DFT results

clean (111) surface of copper, reaction Ru(chd)(CO)3 → RuC8H7O2* + H* + CO* (in which further bonds part too; Ru(chd)(CO)3 = tricarbonyl(1,3-cyclohexadiene)ruthenium), in-plane cell area 0.88 nm² / RPBE//r2SCAN+rVV10 (remark: not checked against measurements; other bonds change too) / E(adsorbed products) − E(separated reactants): 1.56 eV
amorphous HfO2 with 6.7 OH/nm², reaction O-H* + HfCl4 → O-HfCl3* + HCl at a full inhibitor layer of pyrrole (bound by pyrrole + OH* → C4H4N* + H2O; 3.3 per nm²), in-plane cell area 1.19 nm² / rev-vdW-DF2//r2SCAN+rVV10 (remark: not checked against measurements; one patch of a glass that a learned potential made) / reaction energy from the separated reactants to the separated products: -0.05 eV
bare TiN(100), reaction [C2H3O2]* + MoOCl4 → Cl* + [C2H3O2]MoOCl3* at a full inhibitor layer of acetic acid (bound by AcOH → C2H3O2* + ½ H2; 5.6 per nm²), 1.78 nm² cell / optB88-vdW//r2SCAN+rVV10 (remark: not checked against measurements) / E(adsorbed products) − E(separated reactants): -1.44 eV
bare W(110), reaction TaCl5 → TaCl4* + Cl* at a full inhibitor layer of butanethiol (bound by BuSH → C4H9* + S* + ½ H2; 2.7 per nm²), 1.48 nm² cell / optB88-vdW//r2SCAN+rVV10 (remark: not checked against measurements; other bonds change too; the inhibitors move aside, over an unknown barrier) / E(adsorbed products) − E(separated reactants): -1.24 eV
the reaction CHNH2* → NH2* + CH* on Si-terminated PtSi(011) (axes b < a < c) / r2SCAN+rVV10//rev-vdW-DF2 (remark: not checked against measurements; the surface itself rearranges) / reaction energy for separately adsorbed reactants and products: -0.27 eV
the reaction CH3CH* → CH3* + CH* on Mo(110) / r2SCAN+rVV10//rev-vdW-DF2 (remark: not checked against measurements) / reaction energy for separately adsorbed reactants and products: -0.96 eV
WF6* + H* → WF5* + HF* on Si-terminated tetragonal WSi2(112) / RPBE//rev-vdW-DF2 (remark: this method puts whole depositions too far uphill) / reaction energy for separately adsorbed reactants and products: 0.95 eV
amorphous SiO2 with 4.1 OH per nm², reaction O-H* + SiH3(NSi2H6) → O-SiH2(NSi2H6)* + H2, 1.45 nm² cell / r2SCAN+rVV10 (remark: not checked against measurements; one patch of a glass that a learned potential made; the slab has a lower form) / E(adsorbed products) − E(separated reactants): -1.41 eV / reaction energy from the separated reactants to the separated products: -1.36 eV / energy required to desorb the gaseous product: 0.05 eV
Al(acac)(CH3)2* → Al(CH3)2* + acac* on the Al/Ir-terminated IrAl(110) surface, acac: acetylacetonate / r2SCAN+rVV10//rev-vdW-DF2 (remark: this method puts whole depositions too far uphill; a bond is so stretched that an adsorbate may be little more than its pieces) / reaction energy for separately adsorbed reactants and products: 0.70 eV
the reaction Mo(NH2)(HF)F3* → Mo(NH2)F3* + HF* on Mo/N-terminated β-Mo2N(001) / RPBE//rev-vdW-DF2 (remark: this method puts whole depositions too far uphill) / reaction energy for separately adsorbed reactants and products: 0.01 eV
loss of one H atom from adsorbed COOH to the Pt(111) surface, leaving CO2* and H* / rev-vdW-DF2 (remark: not checked against measurements) / reaction energy for separately adsorbed reactants and products: 0.00 eV
chd ligand loss on Ir(111) (IrO(chd)* → IrO* + chd*), chd: 1,3-cyclohexadiene / optB88-vdW//rev-vdW-DF2 (remark: this method puts whole depositions too far uphill) / reaction energy for separately adsorbed reactants and products: -0.64 eV
the reaction cyclo[CH2CH2CH2CH2CH]* → cyclo[CH2CH2CH2CHCH]* + H* on Al-terminated θ-CuAl2(001) / r2SCAN+rVV10//rev-vdW-DF2 (remark: not checked against measurements) / reaction energy for separately adsorbed reactants and products: 0.02 eV
amorphous Si3N4 with 4.3×10¹⁴ cm⁻² NH2 and 4.3×10¹⁴ cm⁻² NH, reaction C3H8Cl2NSi* + H* → C3H9Cl2NSi at a full inhibitor layer of trichloro(propyl)silane (bound by Si(nPr)Cl3 + H* → SiC3H7Cl2* + HCl; 2.6 per nm²), in-plane cell area 1.16 nm² / optB88-vdW//r2SCAN+rVV10 (remark: r2SCAN+rVV10 missed its lab check on layers' densities and losses; its edge-sharing tetrahedra may be unusually reactive; one patch of a glass that a learned potential made; other bonds change too; the slab has a lower form) / reaction energy before product desorption: 2.02 eV / overall reaction energy to the desorbed, non-interacting products: 3.20 eV / energy required to desorb the gaseous product: 1.18 eV
cyclo[CH(SiCl2)CHCHCHCH]* -> cyclo[CH(SiCl)CHCHCHCH]* + Cl* on Si-terminated NiSi2(111) / optB88-vdW//rev-vdW-DF2 (remark: not checked against measurements) / reaction energy for separately adsorbed reactants and products: 0.19 eV
Nb(CH3)Cl2* → NbCl2* + CH3* on Si-terminated NbSi2(10-12) / rev-vdW-DF2 (remark: this method puts whole depositions too far uphill; the surface itself rearranges) / reaction energy for separately adsorbed reactants and products: -0.48 eV